Computed values

amorphous In-Ga mixed oxide with a molar In-to-Ga ratio of 3:1, In atom (bonded to 6 O; 3.12 Å from the defect) at interstitial H (charge -1; as H on metal; nearest metals In at 1.8 Å, In at 2.0 Å, Ga at 2.9 Å, In at 3.1 Å and In at 3.3 Å) by LAK on r2SCAN geometries (remark: such values missed their lab check, which had only other elements; a learned potential made the glass; usually not the lowest form at this charge) => quadrupole coupling C_Q of ¹¹⁵In -159 MHz
amorphous In-Ga-Zn oxide (In:Ga:Zn = 10:1:1), In atom (bonded to 6 O at 2.11 to 2.26 Å), defect-free, quenched sample 5 by HSE06 on r2SCAN geometries (remark: such values missed their lab check, which had only other elements; a learned potential made the glass) => quadrupole coupling C_Q of ¹¹⁵In -162 MHz